First-principles data

HfN [P63/mmc], (10-10) surface, 10.8 Å film
functional: HSE06
average DOS within approximately ±0.2 eV of the Fermi level: 0.304 states/eV per atom

SrCu3 intermetallic [No. 166], (11-20)-oriented surface, 4.2 Å film
functional: TASK
average DOS within approximately ±0.2 eV of the Fermi level: 0.394 states/eV per atom

Mg5Ga4Al4 [I4/m], (100) surface, 7.7 Å film
functional: BEEF-vdW
remark: doubtful
average DOS within approximately ±0.2 eV of the Fermi level: 0.371 states/eV per atom

BaNiGe2 (barium nickel germanide) [No. 166], (11-20)-oriented surface, 4.1 Å film
functional: r2SCAN+rVV10
average DOS within approximately ±0.2 eV of the Fermi level: 0.800 states/eV per atom

Co2C (dicobalt carbide) [No. 58]
functional: PBEsol
average DOS within approximately ±0.2 eV of the Fermi level: 0.947 states/eV per atom

ZrS [P4/nmm]
functional: rev-vdW-DF2
average DOS within approximately ±0.2 eV of the Fermi level: 0.648 states/eV per atom
Fermi-surface average of vF: 4.997 10⁵ m/s

Mg4AgGa5 intermetallic [No. 123], (110)-oriented surface, 6.3 Å film
functional: r2SCAN+SOC
average DOS within approximately ±0.2 eV of the Fermi level: 0.414 states/eV per atom

Y4AgIn intermetallic [No. 123], (110)-oriented surface, 5.0 Å film
functional: PBEsol
average DOS within approximately ±0.2 eV of the Fermi level: 1.677 states/eV per atom

Sc3Zn4Al2 intermetallic [No. 12], (001)-oriented surface, 14.5 Å film
functional: PBEsol
average DOS within approximately ±0.2 eV of the Fermi level: 0.584 states/eV per atom

CaPdCuZn intermetallic [No. 160], (11-20)-oriented surface, 6.4 Å film
functional: r2SCAN+D3(BJ)
remark: doubtful
average DOS within approximately ±0.2 eV of the Fermi level: 0.346 states/eV per atom

Rh2Pt3 [I4/mmm], (110) surface, 5.8 Å film
functional: r2SCAN+SOC
average DOS within approximately ±0.2 eV of the Fermi level: 1.601 states/eV per atom

Zr2NbRh [P4/mmm], (110) surface, 11.6 Å film
functional: PBEsol
average DOS within approximately ±0.2 eV of the Fermi level: 1.169 states/eV per atom